Computed values

compound, case, method, remark, "overall free-energy barrier ΔG‡ (25 °C, largest climb from the reactants or any earlier minimum) [kJ mol⁻¹]", log10(k_Eyring/s⁻¹) per bond at 25 °C with 1 mol/L etchant, Eyring log(k_2/M⁻¹ s⁻¹) per bond at 25 °C and infinite dilution
"Ge(OH)3-OSi(OH)3 + F⁻(aq) (Ge–O cleavage, SiGe oxide cluster model)", "3 additional explicit H₂O, etchant at 1 mol L⁻¹, associative reaction path", ωB97M-V/SMD//B3LYP-D4, this method missed its lab check, 64.3, 1.5, 3.8